Computed values

formula  symmetry  system  functional  result
Y-Zn-Ga-Al compound Y$_{2}$ZnGa$_{3}$Al$_{4}$  P-4m2, No. 115  -  HISS  DOS within ~0.2 eV of E$_{F}$ 0.343 states/eV per atom
Nb2VMoC4  R3m  -  r²SCAN+SOC  DOS within ~0.2 eV of E$_{F}$ 0.429 states/eV per atom
tantalum niobium titanium carbide (Ta$_{2}$NbTi$_{3}$C$_{3}$)  P3m1, No. 156  on the lattice of Ta2NbMo3C3  mBEEF  DOS within ~0.2 eV of E$_{F}$ 0.933 states/eV per atom
Cu-In compound CuIn  P6$_{3}$/mmc, No. 194  +1.5% uniaxial strain along [1-100]  HSE06 hybrid DFT  DOS within ~0.2 eV of E$_{F}$ 0.383 states/eV per atom; average Fermi velocity 12.01 10⁵ m/s
Ca-Y compound CaY$_{4}$  I4/m, No. 87  -  DFT (PBEsol)  DOS within ~0.2 eV of E$_{F}$ 1.641 states/eV per atom; G$_{Hill}$ 19.77 GPa; isotropic Young's modulus in the Voigt–Reuss–Hill (VRH) scheme 50.02 GPa; elastic stiffness constant C$_{11}$ 56.63 GPa; elastic stiffness constant C$_{12}$ 22.01 GPa; elastic stiffness constant C$_{13}$ 27.27 GPa
cadmium tin telluride (Cd$_{3}$SnTe$_{4}$)  R-3m, No. 166  on the lattice of Pb3SnTe4  DFT-LDA  DOS within ~0.2 eV of E$_{F}$ 0.285 states/eV per atom
TaNbZn  P4/nmm  -  r²SCAN+SOC  DOS within ~0.2 eV of E$_{F}$ 0.975 states/eV per atom
Nb$_{2}$Zr$_{2}$CN  P2/m, No. 10  -  r²SCAN+D3(BJ)  DOS within ~0.2 eV of E$_{F}$ 0.395 states/eV per atom; G$_{Hill}$ 95.44 GPa; isotropic Young's modulus in the Voigt–Reuss–Hill (VRH) scheme 246.3 GPa; VRH Poisson's ratio 0.290; isotropic aggregate V$_{P}$ 6.660 km s⁻¹; aggregate shear-wave velocity V$_{S}$ 3.619 km s⁻¹